Formula	Case	Method	Remark	Result
a-SiO2 with 4.1 OH/nm²	etch step (*O)SiF3 + HF(g) → *OH + SiF4(g) (HF breaking the last Si-O back bond, with a neighbouring group of the surface as the proton's relay; once the site has reacted with 1 HF), starting geometry around one Si atom: Si-F bonds of 1.56, 1.57 and 1.57 Å, Si-O bond of 1.59 Å, in a cell of 1.45 nm²	r2SCAN+rVV10	not checked against measurements; one patch of a glass that a learned potential made; one site of one small amorphous model; the surface is metastable, as it has a lower form	adsorption energy before reaction (negative if bound) -0.77 eV; reaction energy from the separated reactants to the separated products 0.01 eV; ΔE (separated reactants → separated products, best site) -0.16 eV; energy of the adsorbed products relative to the separated reactants, before desorption -0.36 eV
Si(111) with one H bonded to every outermost Si atom	etch step (*Si)SiBr3 + Br(g) → *Si• + SiBr4(g) (Br• breaking the last Si-Si back bond), 1.15 nm^2 surface supercell	HSE06-D3(BJ)//r2SCAN+rVV10	not checked against measurements; without the halogen atom's spin-orbit coupling	adsorption energy before reaction (negative if bound) -0.31 eV; reaction energy from the separated reactants to the separated products -0.56 eV
β-Si3N4(0001) surface with 6.0 NH2/nm² and 6.0 NH/nm²	reaction N-H* + ZrCl4 → N-ZrCl3* + HCl (first ligand exchange), periodic surface cell, 1.50 nm²	RPBE//r2SCAN+rVV10	not checked against measurements; other bonds change too	adsorption energy before reaction (negative if bound) -0.24 eV
Cl-covered Ge(001)-2×1	reaction GeH4(g) + Cl* → H* + GeH3Cl(g) (exchange with a surface group; the two bonds swap partners) at a surface Ge atom, 2.56 nm² cell	HSE06-D3(BJ)//r2SCAN+rVV10	not checked against measurements	adsorption energy before reaction (negative if bound) -0.18 eV; reaction energy from separated reactants to separated products 0.05 eV; E(adsorbed products) − E(separated reactants), before desorption -0.27 eV; E_des (product) 0.31 eV
hydrogen-passivated silicon (110) surface outside the reaction site	reaction Si2H6(g) → Si2H5* + H* (dissociative adsorption) at two bonded surface atoms (bare Ge and bare Ge), periodic surface cell, 1.25 nm²	RPBE//r2SCAN+rVV10	not checked against measurements	adsorption energy before reaction (negative if bound) 0.24 eV; energy of reaction, from isolated reactants to product -0.83 eV